DFT results

- cubic TmAu(100)/trirutile magnesium antimonate (001), lattice match 2: r2SCAN+rVV10 (remark: this method failed a lab check: work of separation) work of interfacial separation 5.67 J/m²
- Te4Zr5 (space group I4/m, tetragonal): r2SCAN meta-GGA G-modulus 35 GPa, tensile modulus 90 GPa